We ran r2SCAN on CaY4Cu5 [P4/mmm, tetragonal] and found that its Im ε_inter at ħω = 0.5 eV is 76, its Im ε_inter at ħω = 0.75 eV is 51, its Im ε_inter at ħω = 1 eV is 27, its Im ε_inter at ħω = 1.25 eV is 12, its Im ε_inter at ħω = 1.5 eV is 6.9 and its Im ε_inter at ħω = 2 eV is 5.1.
When Sr2Sc2Bi2S [I4/mmm] is calculated with r2SCAN+rVV10, the Im ε_inter at ħω = 3 eV is 9.8 and the Im ε_inter at ħω = 5 eV is 6.4.